1. Si (elemental silicon), substitutional Pd impurity next to an interstitial H atom, charge 0, spin 1/2, about C1 symmetry, nucleus: Pd with 1 H at 1.66 Å and 4 Si at 2.33 to 2.44 Å, part of the defect, 2.41 Å from the atom with the most spin: DD-PBE0 on HSE06 geometries net spin on the atom (in its Voronoi cell) 0.174 electrons
2. 4H-SiC in P63mc, C on Si's site next to interstitial H, 4H polytype, charge 0, spin 1/2, on the hexagonal site of Si, about Cs symmetry, nucleus: Si with 4 C at 1.88 to 1.94 Å, 3.05 Å from the atom with the most spin, mean of 2 alike: HSE06 net spin on the atom (in its Voronoi cell) 0.015 electrons, net s spin on the atom (in its PAW sphere) 0.003 electrons, net p spin on the atom (in its PAW sphere) 0.004 electrons, net d spin on the atom (in its PAW sphere) 0.002 electrons